First-principles data

compound	symmetry	case	method	longest Ti–X distance (X = first-shell neighbor) [Å]	mean transverse strain ε_trans [%]
PtRuTiHfSb₂	Cc, monoclinic	ε_[010] = +2.4%, uniaxial	r2SCAN	3.250	-0.697